Measurements on unstrained ZnO (P63mc) find a band gap of 3.2 eV (300 K). zincite (ZnO) (+0.5% [1-100] uniaxial strain) was studied in HSE, where its calculated smallest direct gap equals 2.351 eV.

Within GGA-PBEsol, Mg2HfO4 (C2/m) (-0.75% biaxial strain in the (100) plane) is found to have a lowest optical phonon at the zone centre (negative if imaginary) of 141.7 cm⁻¹, a mean electronic relative permittivity of 3.448 and a long-wavelength refractive index (mean over directions) of 1.857.

MnC4 (manganese carbide) (Pnnm) (with the lattice vectors of MnB4) was studied in GGA-PBEsol, where its magnetic moment equals 0.16 μB per atom.

intermetallic Pd2NiIn4 (R-3m) was studied in GGA-PBEsol, where its formation energy equals -0.25 eV per atom.